First-principles data

formula  system  functional  remark  net Bader charge of the aluminum atom in the ground state [e]  net Bader charge of the core-ionized aluminum atom, core-hole charge included [e]
OH-terminated amorphous Al2O3 (7.2 OH nm⁻²)  surface Al atom (bonded to 5 O, and to F of the adsorbate; 1.9 Å below the adsorbate-free surface's top heavy atom) beside intact adsorbed XeF2, areal coverage of 0.90 per square nanometer  r2SCAN on r2SCAN+rVV10 geometries  one small patch, and a learned potential made the glass; the surface is metastable, as it has a lower form; at best metastable, as a reacted form is lower  2.53  2.98